Relaxed structures from a DFT study of the reaction O-Si(SiCl3)Cl2* + H2 → O-SiH(SiCl3)Cl* + HCl (co-reactant's ligand exchange; following O-H* + Si2Cl6 → O-Si(SiCl3)Cl2* + HCl; the grafted Si is bonded to one O of the surface; SiCl3 = trichlorosilyl) on α-cristobalite SiO2(101) with 4.9 single silanols per nm²

They can include metastable forms, forms that only their symmetry keeps from distorting, and reference structures, such as a clean host or a free molecule. Many lattices were held, and may come from another functional. Learned potentials proposed many of the starting structures, and made any amorphous part.

A slab (5 Cl, 17 H, 64 O and 34 Si atoms), relaxed in r2SCAN+rVV10 with the first 40 atoms held:
120
Lattice="12.8567 0 0 -2.0524 12.6918 0 0 0 30" pbc="T T F"
H 7.08 2.814 6
H 3.353 5.987 6
H -0.375 9.16 6
H 8.755 12.333 6
H 1.73 0.184 6.474
H 10.859 3.357 6.474
H 7.132 6.53 6.474
H 3.405 9.703 6.474
O 5.86 1.102 7.332
O 2.133 4.275 7.332
O 11.262 7.448 7.332
O 7.535 10.621 7.332
Si 6.589 2.542 7.355
Si 2.862 5.715 7.355
Si -0.866 8.888 7.355
Si 8.264 12.061 7.355
Si 2.254 0.294 7.843
O 9.266 0.518 7.774
Si 11.383 3.467 7.843
O 5.539 3.691 7.774
Si 7.656 6.64 7.843
O 1.812 6.864 7.774
Si 3.929 9.813 7.843
O 10.942 10.037 7.774
O 0 2.816 7.898
O 9.129 5.989 7.898
O 5.402 9.162 7.898
O 1.675 12.335 7.898
Si 5.232 0.017 8.345
O 2.383 1.84 8.29
Si 1.505 3.19 8.345
O 11.512 5.013 8.29
Si 10.634 6.363 8.345
O 7.785 8.186 8.29
Si 6.907 9.536 8.345
O 4.058 11.358 8.29
O 7.806 2.577 8.414
O 4.078 5.75 8.414
O 0.351 8.923 8.414
O 9.48 12.096 8.414
Si 9.11 1.723 8.849
O 10.41 2.678 8.865
Si 5.378 4.892 8.855
O 6.68 5.848 8.865
Si 1.649 8.066 8.855
O 2.954 9.019 8.867
Si 10.778 11.238 8.852
O -0.773 12.191 8.867
O 5.247 0.637 9.835
O 1.533 3.837 9.821
O 10.665 7.013 9.818
O 6.919 10.159 9.834
O 10.552 10.669 10.346
O 8.941 1.156 10.352
O 5.192 4.308 10.351
O 1.437 7.505 10.356
O 0.108 2.15 11.235
O 9.174 5.366 11.213
Si 4.577 0.401 11.281
Si 0.866 3.582 11.263
Si 9.978 6.772 11.251
O 5.448 8.535 11.295
Si 6.258 9.934 11.287
O 1.721 11.687 11.279
O 3.576 1.624 11.609
O -0.172 4.773 11.594
O 8.968 7.987 11.577
O 5.261 11.171 11.597
Si 9.429 1.4 11.877
Si 5.667 4.533 11.887
Si 1.915 7.684 11.895
Si 11.05 10.856 11.876
O 7.14 3.924 12.139
O 3.383 7.06 12.103
O -0.34 10.212 12.057
O 10.887 0.774 12.151
O 9.544 2.967 12.243
O 5.776 6.101 12.243
O 2.03 9.244 12.316
O -1.659 12.418 12.267
O 5.744 0.416 12.404
Si 12.444 1.12 12.382
O 2.027 3.619 12.39
Si 8.683 4.327 12.364
O 11.132 6.768 12.385
Si 4.917 7.462 12.399
O 7.42 9.952 12.412
Si 1.187 10.619 12.38
Si -0.41 5.896 12.742
Si 5.057 12.309 12.72
O 8.352 0.64 12.815
Si 3.346 2.753 12.751
O 4.62 3.744 12.84
O 0.863 6.889 12.836
Si 8.741 9.08 12.755
O 10.006 10.088 12.843
O -0.169 1.811 13.84
O 8.917 5.025 13.821
O 1.359 11.344 13.83
O 5.038 8.082 13.889
H 0.743 1.775 14.168
O 2.981 2.039 14.169
H 9.82 4.962 14.17
O -0.773 5.168 14.154
H 8.706 7.398 14.234
O 8.444 8.324 14.161
O 4.901 11.589 14.164
H -0.396 4.295 14.316
H 5.92 8.233 14.252
H 3.429 1.211 14.38
H 1.807 10.866 14.536
Cl 6.594 2.417 15.347
H 6.704 5.589 15.253
H 6.035 5.869 15.425
Cl 9.807 1.614 15.711
Si 5.236 11.697 15.734
Cl 6.696 10.376 16.228
Si 7.907 1.182 16.302
Cl 3.516 11.227 16.743
Cl 7.761 1.444 18.313

A slab (5 Cl, 17 H, 64 O and 34 Si atoms), relaxed in r2SCAN+rVV10 with the first 40 atoms held:
120
Lattice="12.8567 0 0 -2.0524 12.6918 0 0 0 30" pbc="T T F"
H 7.08 2.814 6
H 3.353 5.987 6
H -0.375 9.16 6
H 8.755 12.333 6
H 1.73 0.184 6.474
H 10.859 3.357 6.474
H 7.132 6.53 6.474
H 3.405 9.703 6.474
O 5.86 1.102 7.332
O 2.133 4.275 7.332
O 11.262 7.448 7.332
O 7.535 10.621 7.332
Si 6.589 2.542 7.355
Si 2.862 5.715 7.355
Si -0.866 8.888 7.355
Si 8.264 12.061 7.355
Si 2.254 0.294 7.843
O 9.266 0.518 7.774
Si 11.383 3.467 7.843
O 5.539 3.691 7.774
Si 7.656 6.64 7.843
O 1.812 6.864 7.774
Si 3.929 9.813 7.843
O 10.942 10.037 7.774
O 0 2.816 7.898
O 9.129 5.989 7.898
O 5.402 9.162 7.898
O 1.675 12.335 7.898
Si 5.232 0.017 8.345
O 2.383 1.84 8.29
Si 1.505 3.19 8.345
O 11.512 5.013 8.29
Si 10.634 6.363 8.345
O 7.785 8.186 8.29
Si 6.907 9.536 8.345
O 4.058 11.358 8.29
O 7.806 2.577 8.414
O 4.078 5.75 8.414
O 0.351 8.923 8.414
O 9.48 12.096 8.414
Si 9.11 1.722 8.849
O 10.41 2.678 8.865
Si 5.378 4.892 8.854
O 6.68 5.849 8.865
Si 1.65 8.066 8.855
O 2.955 9.02 8.868
Si 10.778 11.238 8.852
O -0.773 12.19 8.868
O 5.248 0.638 9.834
O 1.533 3.835 9.823
O 10.668 7.016 9.817
O 6.914 10.158 9.835
O 5.188 4.308 10.349
O 10.55 10.665 10.345
O 8.943 1.154 10.352
O 1.444 7.504 10.357
O 0.108 2.15 11.24
O 9.175 5.368 11.207
Si 9.979 6.774 11.25
Si 4.578 0.402 11.28
Si 0.867 3.582 11.265
O 5.454 8.534 11.307
Si 6.26 9.935 11.292
O 1.724 11.687 11.275
O 3.574 1.623 11.608
O -0.168 4.776 11.597
O 8.97 7.988 11.577
O 5.262 11.17 11.609
Si 9.432 1.403 11.876
Si 5.668 4.53 11.882
Si 1.919 7.686 11.896
Si 11.053 10.852 11.873
O -0.336 10.208 12.048
O 7.143 3.922 12.127
O 3.387 7.061 12.113
O 10.888 0.773 12.154
O 9.547 2.97 12.238
O 5.778 6.096 12.248
O 2.034 9.246 12.315
O -1.658 12.415 12.261
O 5.745 0.421 12.403
Si 12.446 1.116 12.384
O 2.029 3.618 12.393
Si 8.684 4.33 12.359
O 11.133 6.768 12.384
Si 4.923 7.459 12.41
O 7.428 9.96 12.41
Si 1.189 10.62 12.376
Si -0.408 5.899 12.743
Si 5.057 12.316 12.724
O 8.353 0.646 12.814
Si 3.348 2.752 12.751
O 4.624 3.741 12.837
O 0.865 6.893 12.836
Si 8.744 9.081 12.756
O 10.013 10.083 12.844
O -0.164 1.796 13.845
O 8.91 5.031 13.814
O 1.355 11.346 13.825
O 5.052 8.065 13.904
H 0.749 1.76 14.171
O 2.99 2.042 14.173
H 9.809 4.965 14.171
O -0.773 5.179 14.158
H 8.698 7.4 14.235
H 5.935 8.248 14.249
O 8.435 8.326 14.16
O 4.9 11.611 14.176
H -0.368 4.324 14.345
H 3.451 1.225 14.395
H 1.787 10.864 14.537
Cl 6.647 2.496 15.293
Cl 9.836 1.609 15.695
Si 5.209 11.757 15.748
Si 7.92 1.242 16.277
Cl 6.63 10.413 16.295
Cl 3.462 11.351 16.738
Cl 7.764 1.561 18.28
H 5.582 10.592 19.588
H 5.465 11.288 19.823

A slab (4 Cl, 16 H, 64 O and 34 Si atoms), relaxed in r2SCAN+rVV10 with the first 40 atoms held:
118
Lattice="12.8567 0 0 -2.0524 12.6918 0 0 0 30" pbc="T T F"
H 7.08 2.814 6
H 3.353 5.987 6
H -0.375 9.16 6
H 8.755 12.333 6
H 1.73 0.184 6.474
H 10.859 3.357 6.474
H 7.132 6.53 6.474
H 3.405 9.703 6.474
O 5.86 1.102 7.332
O 2.133 4.275 7.332
O 11.262 7.448 7.332
O 7.535 10.621 7.332
Si 6.589 2.542 7.355
Si 2.862 5.715 7.355
Si -0.866 8.888 7.355
Si 8.264 12.061 7.355
Si 2.254 0.294 7.843
O 9.266 0.518 7.774
Si 11.383 3.467 7.843
O 5.539 3.691 7.774
Si 7.656 6.64 7.843
O 1.812 6.864 7.774
Si 3.929 9.813 7.843
O 10.942 10.037 7.774
O 0 2.816 7.898
O 9.129 5.989 7.898
O 5.402 9.162 7.898
O 1.675 12.335 7.898
Si 5.232 0.017 8.345
O 2.383 1.84 8.29
Si 1.505 3.19 8.345
O 11.512 5.013 8.29
Si 10.634 6.363 8.345
O 7.785 8.186 8.29
Si 6.907 9.536 8.345
O 4.058 11.358 8.29
O 7.806 2.577 8.414
O 4.078 5.75 8.414
O 0.351 8.923 8.414
O 9.48 12.096 8.414
Si 9.109 1.722 8.849
O 10.41 2.678 8.864
Si 5.378 4.891 8.853
O 6.679 5.848 8.865
Si 1.65 8.066 8.857
O 2.955 9.02 8.867
Si 10.777 11.238 8.852
O -0.773 12.189 8.867
O 5.255 0.635 9.837
O 1.534 3.834 9.823
O 10.666 7.014 9.819
O 6.912 10.161 9.833
O 5.184 4.299 10.344
O 10.54 10.666 10.343
O 8.943 1.154 10.35
O 1.451 7.509 10.362
O 0.109 2.143 11.235
O 9.178 5.36 11.206
Si 4.584 0.388 11.28
Si 0.87 3.574 11.265
Si 9.982 6.766 11.252
O 5.461 8.527 11.301
Si 6.26 9.933 11.289
O 1.731 11.671 11.256
O 3.575 1.604 11.61
O -0.166 4.767 11.599
O 8.969 7.976 11.587
O 5.258 11.162 11.614
Si 9.429 1.399 11.876
Si 5.666 4.517 11.876
Si 1.921 7.688 11.904
Si 11.05 10.849 11.869
O -0.339 10.203 12.028
O 7.143 3.912 12.114
O 3.392 7.071 12.127
O 10.886 0.768 12.151
O 9.549 2.965 12.242
O 5.777 6.083 12.237
O 2.029 9.247 12.332
O -1.66 12.409 12.266
O 5.739 0.397 12.416
Si 12.444 1.112 12.381
O 2.031 3.605 12.391
Si 8.681 4.322 12.355
O 11.136 6.76 12.386
Si 4.934 7.452 12.406
O 7.433 9.963 12.401
Si 1.182 10.62 12.367
Si -0.404 5.891 12.744
Si 5.06 12.303 12.736
O 8.348 0.645 12.811
Si 3.348 2.735 12.751
O 4.624 3.727 12.832
O 0.867 6.887 12.837
Si 8.742 9.081 12.753
O 10.018 10.074 12.845
O -0.167 1.8 13.839
O 8.901 5.028 13.81
O 1.313 11.372 13.805
O 5.104 8.054 13.9
H 0.745 1.764 14.167
O 2.992 2.024 14.173
H 9.794 4.948 14.178
O -0.763 5.166 14.158
H 6.008 8.185 14.216
O 8.403 8.341 14.161
O 4.941 11.591 14.186
H -0.39 4.291 14.319
H 8.707 7.432 14.272
H 3.415 1.179 14.367
H 1.799 10.951 14.522
Cl 6.622 2.553 15.245
Cl 9.788 1.618 15.716
Si 5.072 11.806 15.784
Si 7.851 1.287 16.268
H 5.885 10.73 16.38
Cl 3.181 11.677 16.601
Cl 7.676 1.646 18.267

A slab (4 Cl, 16 H, 64 O and 34 Si atoms), relaxed in r2SCAN+rVV10 with the first 40 atoms held:
118
Lattice="12.8567 0 0 -2.0524 12.6918 0 0 0 30" pbc="T T F"
H 7.08 2.814 6
H 3.353 5.987 6
H -0.375 9.16 6
H 8.755 12.333 6
H 1.73 0.184 6.474
H 10.859 3.357 6.474
H 7.132 6.53 6.474
H 3.405 9.703 6.474
O 5.86 1.102 7.332
O 2.133 4.275 7.332
O 11.262 7.448 7.332
O 7.535 10.621 7.332
Si 6.589 2.542 7.355
Si 2.862 5.715 7.355
Si -0.866 8.888 7.355
Si 8.264 12.061 7.355
Si 2.254 0.294 7.843
O 9.266 0.518 7.774
Si 11.383 3.467 7.843
O 5.539 3.691 7.774
Si 7.656 6.64 7.843
O 1.812 6.864 7.774
Si 3.929 9.813 7.843
O 10.942 10.037 7.774
O 0 2.816 7.898
O 9.129 5.989 7.898
O 5.402 9.162 7.898
O 1.675 12.335 7.898
Si 5.232 0.017 8.345
O 2.383 1.84 8.29
Si 1.505 3.19 8.345
O 11.512 5.013 8.29
Si 10.634 6.363 8.345
O 7.785 8.186 8.29
Si 6.907 9.536 8.345
O 4.058 11.358 8.29
O 7.806 2.577 8.414
O 4.078 5.75 8.414
O 0.351 8.923 8.414
O 9.48 12.096 8.414
Si 9.11 1.722 8.85
O 10.41 2.678 8.865
Si 5.377 4.892 8.853
O 6.68 5.848 8.865
Si 1.65 8.065 8.856
O 2.953 9.021 8.867
Si 10.776 11.237 8.851
O -0.772 12.188 8.868
O 5.251 0.632 9.837
O 1.537 3.837 9.821
O 10.682 7.014 9.816
O 6.902 10.163 9.836
O 5.182 4.305 10.345
O 10.536 10.668 10.343
O 8.945 1.157 10.354
O 1.45 7.499 10.357
O 0.127 2.135 11.227
O 9.176 5.366 11.19
Si 9.987 6.768 11.244
Si 4.593 0.405 11.289
Si 0.872 3.574 11.261
O 5.447 8.538 11.306
Si 6.26 9.936 11.3
O 1.737 11.69 11.302
O 3.586 1.625 11.611
O -0.173 4.759 11.595
O 8.981 7.986 11.558
O 5.271 11.169 11.652
Si 9.439 1.409 11.878
Si 5.67 4.53 11.874
Si 1.919 7.676 11.899
Si 11.046 10.843 11.869
O -0.343 10.19 12.02
O 7.145 3.917 12.105
O 3.39 7.062 12.127
O 10.898 0.782 12.151
O 9.555 2.978 12.233
O 5.785 6.097 12.234
Si 8.682 4.332 12.343
O 2.02 9.237 12.321
O -1.657 12.403 12.269
O 5.757 0.427 12.412
Si 12.458 1.112 12.379
O 2.032 3.617 12.389
O 11.134 6.754 12.385
Si 4.929 7.458 12.409
O 7.437 9.942 12.408
Si 1.176 10.61 12.369
Si 3.354 2.757 12.749
Si -0.408 5.882 12.743
O 8.367 0.657 12.827
O 4.629 3.747 12.837
O 0.865 6.877 12.834
Si 8.751 9.063 12.75
O 10.018 10.069 12.848
Si 5.067 12.325 12.761
O -0.14 1.808 13.831
O 8.894 5.051 13.793
O 1.324 11.337 13.823
O 5.084 8.056 13.905
O 8.453 8.278 14.141
H 0.774 1.774 14.153
O 2.996 2.046 14.172
H 9.772 4.943 14.188
O -0.759 5.154 14.157
H 8.691 7.341 14.182
H 5.977 8.218 14.236
O 4.907 11.673 14.235
H -0.394 4.274 14.307
H 3.467 1.233 14.389
H 1.338 10.77 14.599
Cl 6.651 2.548 15.293
Cl 9.918 1.955 15.585
Si 5.52 11.826 15.73
Cl 7.236 10.739 15.928
Si 8.062 1.378 16.201
H 4.527 11.302 16.689
Cl 7.944 1.657 18.221

A slab (4 Cl, 16 H, 64 O and 34 Si atoms), relaxed in r2SCAN+rVV10 with the first 40 atoms held:
118
Lattice="12.8567 0 0 -2.0524 12.6918 0 0 0 30" pbc="T T F"
H 7.08 2.814 6
H 3.353 5.987 6
H -0.375 9.16 6
H 8.755 12.333 6
H 1.73 0.184 6.474
H 10.859 3.357 6.474
H 7.132 6.53 6.474
H 3.405 9.703 6.474
O 5.86 1.102 7.332
O 2.133 4.275 7.332
O 11.262 7.448 7.332
O 7.535 10.621 7.332
Si 6.589 2.542 7.355
Si 2.862 5.715 7.355
Si -0.866 8.888 7.355
Si 8.264 12.061 7.355
Si 2.254 0.294 7.843
O 9.266 0.518 7.774
Si 11.383 3.467 7.843
O 5.539 3.691 7.774
Si 7.656 6.64 7.843
O 1.812 6.864 7.774
Si 3.929 9.813 7.843
O 10.942 10.037 7.774
O 0 2.816 7.898
O 9.129 5.989 7.898
O 5.402 9.162 7.898
O 1.675 12.335 7.898
Si 5.232 0.017 8.345
O 2.383 1.84 8.29
Si 1.505 3.19 8.345
O 11.512 5.013 8.29
Si 10.634 6.363 8.345
O 7.785 8.186 8.29
Si 6.907 9.536 8.345
O 4.058 11.358 8.29
O 7.806 2.577 8.414
O 4.078 5.75 8.414
O 0.351 8.923 8.414
O 9.48 12.096 8.414
Si 9.109 1.722 8.849
O 10.41 2.678 8.865
Si 5.379 4.892 8.853
O 6.679 5.85 8.864
Si 1.65 8.064 8.856
O 2.953 9.021 8.867
Si 10.776 11.238 8.852
O -0.772 12.188 8.868
O 5.241 0.632 9.839
O 1.54 3.837 9.821
O 10.673 7.023 9.813
O 6.907 10.168 9.832
O 5.201 4.297 10.345
O 10.536 10.671 10.344
O 8.942 1.154 10.351
O 1.451 7.491 10.354
O 0.143 2.127 11.23
O 9.186 5.365 11.189
Si 9.988 6.771 11.245
Si 4.598 0.417 11.3
Si 0.88 3.57 11.263
O 5.447 8.55 11.303
Si 6.261 9.947 11.292
O 1.755 11.696 11.331
O 3.592 1.635 11.63
O -0.172 4.75 11.595
O 8.973 7.978 11.581
O 5.272 11.181 11.635
Si 9.448 1.407 11.87
Si 5.687 4.534 11.874
Si 1.925 7.67 11.894
Si 11.053 10.842 11.868
O -0.337 10.187 12.013
O 10.907 0.777 12.131
O 7.159 3.923 12.131
O 3.398 7.058 12.118
O 9.57 2.976 12.222
O 5.801 6.105 12.21
Si 8.702 4.332 12.347
O 2.023 9.23 12.311
O -1.653 12.397 12.282
O 5.778 0.456 12.409
Si 12.463 1.108 12.381
O 2.037 3.622 12.393
O 11.144 6.76 12.377
Si 4.936 7.459 12.397
O 7.441 9.963 12.397
Si 1.181 10.605 12.379
Si -0.404 5.879 12.736
Si 5.078 12.333 12.746
O 8.383 0.657 12.827
Si 3.365 2.775 12.764
O 4.641 3.763 12.838
O 0.874 6.867 12.832
Si 8.745 9.076 12.752
O 10.028 10.061 12.849
O -0.153 1.81 13.832
O 8.938 5.041 13.798
O 1.32 11.31 13.84
O 5.098 8.044 13.898
H 9.849 5.004 14.13
O -0.778 5.158 14.15
H 0.752 1.76 14.177
O 3.008 2.098 14.2
H 8.686 7.406 14.246
H 5.998 8.193 14.216
O 8.409 8.328 14.156
O 4.924 11.651 14.208
H -0.421 4.275 14.308
H 3.608 1.428 14.55
H 1.182 10.765 14.619
Cl 8.593 11.858 15.343
Cl 9.376 2.224 15.697
Si 5.039 12.072 15.767
Cl 5.7 0.836 16.21
Si 9.2 0.274 16.262
H 4.737 10.894 16.602
Cl 9.463 0.159 18.284

A slab (4 Cl, 16 H, 64 O and 34 Si atoms), relaxed in r2SCAN+rVV10 with the first 40 atoms held:
118
Lattice="12.8567 0 0 -2.0524 12.6918 0 0 0 30" pbc="T T F"
H 7.08 2.814 6
H 3.353 5.987 6
H -0.375 9.16 6
H 8.755 12.333 6
H 1.73 0.184 6.474
H 10.859 3.357 6.474
H 7.132 6.53 6.474
H 3.405 9.703 6.474
O 5.86 1.102 7.332
O 2.133 4.275 7.332
O 11.262 7.448 7.332
O 7.535 10.621 7.332
Si 6.589 2.542 7.355
Si 2.862 5.715 7.355
Si -0.866 8.888 7.355
Si 8.264 12.061 7.355
Si 2.254 0.294 7.843
O 9.266 0.518 7.774
Si 11.383 3.467 7.843
O 5.539 3.691 7.774
Si 7.656 6.64 7.843
O 1.812 6.864 7.774
Si 3.929 9.813 7.843
O 10.942 10.037 7.774
O 0 2.816 7.898
O 9.129 5.989 7.898
O 5.402 9.162 7.898
O 1.675 12.335 7.898
Si 5.232 0.017 8.345
O 2.383 1.84 8.29
Si 1.505 3.19 8.345
O 11.512 5.013 8.29
Si 10.634 6.363 8.345
O 7.785 8.186 8.29
Si 6.907 9.536 8.345
O 4.058 11.358 8.29
O 7.806 2.577 8.414
O 4.078 5.75 8.414
O 0.351 8.923 8.414
O 9.48 12.096 8.414
Si 9.11 1.722 8.848
O 10.41 2.679 8.865
Si 5.378 4.892 8.852
O 6.679 5.849 8.866
Si 1.651 8.066 8.857
O 2.955 9.021 8.867
Si 10.777 11.238 8.851
O -0.773 12.189 8.868
O 5.253 0.636 9.837
O 1.532 3.832 9.824
O 10.666 7.016 9.818
O 6.912 10.164 9.832
O 8.945 1.152 10.35
O 5.187 4.298 10.343
O 10.54 10.665 10.342
O 1.455 7.507 10.361
O 0.103 2.149 11.243
O 9.176 5.366 11.205
Si 4.579 0.395 11.281
Si 0.866 3.578 11.267
Si 9.979 6.771 11.251
O 5.455 8.537 11.301
Si 6.257 9.941 11.287
O 1.723 11.681 11.261
O 3.577 1.618 11.612
O -0.165 4.776 11.598
O 8.968 7.984 11.583
O 5.258 11.171 11.611
Si 9.429 1.401 11.875
Si 5.669 4.524 11.874
Si 1.923 7.692 11.903
Si 11.049 10.85 11.868
O -0.341 10.202 12.03
O 7.144 3.917 12.121
O 3.393 7.075 12.137
O 10.884 0.769 12.159
O 9.55 2.969 12.233
O 5.782 6.093 12.225
O 2.031 9.252 12.324
O -1.661 12.411 12.26
O 5.735 0.403 12.418
Si 12.442 1.112 12.386
O 2.028 3.611 12.394
Si 8.684 4.326 12.355
O 11.133 6.767 12.385
Si 4.936 7.459 12.406
O 7.431 9.97 12.4
Si 1.179 10.623 12.368
Si -0.406 5.9 12.743
Si 8.739 9.086 12.75
Si 5.057 12.31 12.736
O 8.343 0.654 12.811
Si 3.35 2.749 12.753
O 4.624 3.741 12.833
O 0.867 6.894 12.837
O 10.015 10.078 12.845
O -0.166 1.788 13.849
O 8.909 5.026 13.812
O 1.313 11.365 13.81
O 5.116 8.056 13.901
H 0.748 1.753 14.172
O 2.994 2.046 14.179
H 9.809 4.958 14.167
O -0.77 5.181 14.159
H 6.021 8.19 14.211
O 8.397 8.346 14.157
O 4.939 11.596 14.185
H -0.365 4.326 14.347
H 8.704 7.437 14.269
H 3.462 1.235 14.411
H 1.787 10.931 14.526
Cl 6.641 2.565 15.282
Cl 9.805 1.603 15.706
Si 5.085 11.801 15.783
Si 7.873 1.278 16.274
H 5.908 10.725 16.365
Cl 3.204 11.663 16.621
Cl 7.724 1.612 18.28

A slab (4 Cl, 16 H, 64 O and 34 Si atoms), relaxed in r2SCAN+rVV10 with the first 40 atoms held:
118
Lattice="12.8567 0 0 -2.0524 12.6918 0 0 0 30" pbc="T T F"
H 7.08 2.814 6
H 3.353 5.987 6
H -0.375 9.16 6
H 8.755 12.333 6
H 1.73 0.184 6.474
H 10.859 3.357 6.474
H 7.132 6.53 6.474
H 3.405 9.703 6.474
O 5.86 1.102 7.332
O 2.133 4.275 7.332
O 11.262 7.448 7.332
O 7.535 10.621 7.332
Si 6.589 2.542 7.355
Si 2.862 5.715 7.355
Si -0.866 8.888 7.355
Si 8.264 12.061 7.355
Si 2.254 0.294 7.843
O 9.266 0.518 7.774
Si 11.383 3.467 7.843
O 5.539 3.691 7.774
Si 7.656 6.64 7.843
O 1.812 6.864 7.774
Si 3.929 9.813 7.843
O 10.942 10.037 7.774
O 0 2.816 7.898
O 9.129 5.989 7.898
O 5.402 9.162 7.898
O 1.675 12.335 7.898
Si 5.232 0.017 8.345
O 2.383 1.84 8.29
Si 1.505 3.19 8.345
O 11.512 5.013 8.29
Si 10.634 6.363 8.345
O 7.785 8.186 8.29
Si 6.907 9.536 8.345
O 4.058 11.358 8.29
O 7.806 2.577 8.414
O 4.078 5.75 8.414
O 0.351 8.923 8.414
O 9.48 12.096 8.414
Si 9.109 1.722 8.85
O 10.41 2.678 8.865
Si 5.378 4.892 8.853
O 6.68 5.848 8.866
Si 1.65 8.065 8.856
O 2.954 9.021 8.867
Si 10.776 11.238 8.851
O -0.772 12.188 8.868
O 5.255 0.633 9.836
O 1.539 3.837 9.821
O 10.68 7.014 9.816
O 6.902 10.162 9.836
O 5.181 4.307 10.346
O 10.536 10.668 10.342
O 8.942 1.156 10.354
O 1.448 7.503 10.358
O 0.128 2.134 11.227
O 9.18 5.362 11.193
Si 9.987 6.765 11.245
Si 4.595 0.402 11.285
Si 0.875 3.572 11.262
O 5.451 8.533 11.307
Si 6.261 9.933 11.3
O 1.74 11.687 11.293
O 3.585 1.621 11.605
O -0.168 4.758 11.598
O 8.978 7.981 11.563
O 5.269 11.164 11.651
Si 9.437 1.405 11.878
Si 5.67 4.527 11.877
Si 1.919 7.678 11.899
Si 11.046 10.843 11.868
O -0.342 10.191 12.018
O 10.897 0.778 12.146
O 7.145 3.917 12.109
O 3.389 7.062 12.121
O 9.554 2.974 12.238
O 5.781 6.093 12.242
Si 8.683 4.329 12.346
O 2.02 9.237 12.326
O -1.657 12.402 12.269
O 5.757 0.424 12.41
Si 12.456 1.11 12.376
O 2.036 3.612 12.391
O 11.137 6.754 12.383
Si 4.927 7.456 12.41
O 7.438 9.942 12.409
Si 1.176 10.612 12.364
Si 3.356 2.748 12.749
Si -0.406 5.882 12.744
O 8.368 0.65 12.826
O 4.629 3.74 12.838
O 0.866 6.878 12.835
Si 8.751 9.062 12.752
O 10.019 10.067 12.847
Si 5.066 12.32 12.759
O -0.145 1.807 13.829
O 8.898 5.048 13.796
O 1.325 11.348 13.814
O 5.071 8.058 13.905
O 8.453 8.284 14.146
H 0.769 1.774 14.151
O 3.002 2.025 14.167
H 9.778 4.945 14.187
O -0.761 5.156 14.158
H 8.693 7.348 14.192
H 5.961 8.226 14.243
O 4.9 11.667 14.231
H 3.435 1.183 14.347
H -0.396 4.276 14.31
H 1.367 10.785 14.591
Cl 6.682 2.559 15.311
Cl 9.935 1.882 15.588
Si 5.47 11.816 15.744
Cl 7.142 10.672 16
Si 8.067 1.356 16.213
H 4.43 11.335 16.675
Cl 7.965 1.634 18.234
